DFT results

## tetragonal NaBa₃Sc₂InAs₂O₅ (101) surface (No. 119)
r2SCAN results
remark: may be polar
surface energy: 0.83 J/m2

## VBi3 (Pnma), (001) surface
r²SCAN+rVV10 results
remark: perhaps lowered by a distortion
surface energy: 0.48 J/m2

## monoclinic CuHgO₂ (010) surface (No. 14)
r2SCAN results
surface energy: 0.68 J/m2

## Co3Ni6Pd2H5 (P-3m1), (0001) surface
r2SCAN results
surface energy: 1.20 J/m2

## rhombohedral InCr₂W₂O₃F₉ (01-18) surface (No. 155)
r²SCAN+U results
surface energy: 1.09 J/m2

## monoclinic Ba₂Mn₂O₅ (100) surface (No. 5)
r2SCAN results
surface energy: 1.03 J/m2

## Na2HgGe (P63/mmc), (0001) surface
r²SCAN+rVV10 results
surface energy: 0.33 J/m2

## MnGaAl2As4 (I-42m), (103) surface
r2SCAN results
surface energy: 0.74 J/m2

## chalcopyrite CuAlTe₂ (102) surface
r2SCAN results
surface energy: 0.45 J/m2

## monoclinic Sn(PO₄)Cl (100) surface (No. 15)
r2SCAN results
surface energy: 0.85 J/m2

## hexagonal Sc₁₁TiCo₇B₁₆ (0001) surface (No. 191)
r2SCAN results
surface energy: 1.83 J/m2

## hexagonal ordered Hf₀.₅Ti₀.₅CrGe (11-22) surface (No. 189)
r2SCAN results
surface energy: 1.82 J/m2

## orthorhombic Cs₂SrHgBi₂ (010) surface (No. 26)
r2SCAN results
surface energy: 0.17 J/m2

## Mn3Pd (Pmmn), (211) surface
r2SCAN results
surface energy: 1.63 J/m2

## monoclinic TiSe₂S (10-3) surface (No. 11)
r²SCAN+rVV10 results
surface energy: 0.22 J/m2

## monoclinic La₆Gd₂O₁₁ (101) surface (No. 6)
r2SCAN results
surface energy: 0.73 J/m2

## MoB (I41/amd), (114) surface
r2SCAN results
surface energy: 3.06 J/m2

## trigonal ZrTiVMn₃ (01-12) surface (No. 164)
r2SCAN results
surface energy: 2.20 J/m2

## orthorhombic HfTi₁₀MnB₂₄ (223) surface (No. 65)
r2SCAN results
surface energy: 3.08 J/m2

## monoclinic La₅Cr₅O₁₄ (101) surface (No. 5)
r²SCAN+U results
surface energy: 1.45 J/m2

## AsF5 (P63/mmc), (11-23) surface
r²SCAN+rVV10 results
surface energy: 0.13 J/m2

## cubic MgAl₆As₄Te₄ (100) surface (No. 216)
r2SCAN results
remark: may be polar
surface energy: 0.70 J/m2

## hexagonal Mg₁₉P₂N₁₀Te (10-11) surface (No. 194)
r2SCAN results
remark: may be polar
surface energy: 1.31 J/m2

## monoclinic Nb₈Mn₁₂Be₃Al (10-1) surface (No. 10)
r2SCAN results
surface energy: 2.44 J/m2

## cubic Pb₂Ni₃O₉ (211) surface (No. 197)
r2SCAN results
surface energy: 0.80 J/m2

## RbBC8 (Pm), (010) surface
r²SCAN+rVV10 results
surface energy: 0.38 J/m2

## Fe6CoRhPt (P-3m1), (10-11) surface
r2SCAN results
surface energy: 2.55 J/m2

## orthorhombic LiBa₆Ru₂Nb₈O₃₀ (011) surface (No. 38)
r2SCAN results
surface energy: 1.16 J/m2

## tetragonal Ta₂OsSi (110) surface (No. 86)
PBEsol results
surface energy: 2.49 J/m2

## tetragonal BaLaV₂O₆ (201) surface (No. 123)
r2SCAN results
surface energy: 1.23 J/m2

## tetragonal AgHg₆AlTe₈ (102) surface (No. 111)
r²SCAN+rVV10 results
surface energy: 0.31 J/m2

## trigonal Li₂Ca₂NdLuF₁₂ (0001) surface (No. 143)
r2SCAN results
surface energy: 0.89 J/m2